{"compound": "amorphous In-Ga-Zn-O (In:Ga:Zn = 2:1:1)", "system": "O atom (bonded to 2 In and 1 Ga; 2.75 Å from the defect) at an O vacancy with one H 2.3 Å away (charge -1; as H on metal; the missing O was bonded to 1 In, 1 Ga and 1 Zn; the metals nearest to the vacant site are Ga at 1.6 Å, In at 1.8 Å, Zn at 2.6 Å, Zn at 2.9 Å and Ga at 3.4 Å)", "method": "r2SCAN meta-GGA", "remark": "not checked against measurements; a learned potential made the glass; metals trap two of the electrons, and in HSE06 such forms are almost never as stable as charge +1; without the cell's charged background, about 0.2 eV higher per unit of positive charge; with the core hole its sign may differ", "initial-state O 1s core-level binding energy shift relative to the O average in the defect-free film [eV]": -0.43, "initial-state oxygen 1s core-electron binding energy minus that of the same atom without the defect [eV]": -0.15}
{"compound": "B/F co-substituted rutile TiO2 (1 Ti-site B and 1 O-site F per 16 f.u.)", "system": "most stable configuration found, fully relaxed cell, P1 symmetry, parent rutile axes a ≤ b, monodomain response at 0 K and fixed strain", "method": "DFT-LDA", "remark": "the same calculation in r2SCAN+rVV10 missed its lab check; the rutile cell can't hold a distortion that may lower it; the cell is polar, so this may be a frozen ferroelectric's response; undoped rutile TiO2 comes out much too soft", "smallest eigenvalue of the static dielectric tensor": 92.2, "principal static dielectric constant ε2 (ε1 ≤ ε2 ≤ ε3)": 98.9, "largest principal component of the total (electronic + ionic) static dielectric tensor": 148}
{"compound": "surface-bound SiF3I on silicon-terminated Mo5Si3(110)", "method": "detailed balance with unit sticking on r2SCAN+rVV10//rev-vdW-DF2", "remark": "the same calculation in rev-vdW-DF2 missed its lab check on binding energies", "base-10 logarithm of the desorption rate constant in s⁻¹ at 200 °C": 12.2, "base-10 logarithm of the desorption rate constant in s⁻¹ at 300 °C": 12.8, "base-10 logarithm of the desorption rate constant in s⁻¹ at 400 °C": 13.2}
{"compound": "gaseous AlEt2", "system": "name: diethylaluminium", "method": "binary-encounter-Bethe (BEB) theory on G0W0 levels//ωB97X-D3(BJ)", "remark": "not checked against measurements", "Maxwellian EII rate coefficient at kT_e = 2 eV [m³/s]": 9.2e-16, "Maxwellian EII rate coefficient at kT_e = 3 eV [m³/s]": 5.4e-15, "Maxwellian EII rate coefficient at kT_e = 5 eV [m³/s]": 2.9e-14, "Maxwellian EII rate coefficient at kT_e = 10 eV [m³/s]": 1.3e-13}